DFT results

1. Sc-doped wurtzite AlN with Sc on 25% of cation sites, (0001) film, biaxial strain ε = -3%, one Al36Sc12N48 quasirandom cell, no domain walls: PBEsol (remark: not checked against measurements) piezoelectric constant d33,f of a clamped film (along its normal) 4.68 pm/V
2. polar orthorhombic ZrO2 (space group Pca2₁), (011) layer strained biaxially by +1%, no domain walls, long axis as 1 and polarization direction as 3, fluorite taken as the nonpolar reference: PBEsol (remark: not checked against measurements) piezoelectric constant d33,f of a clamped film (along its normal) -2.50 pm/V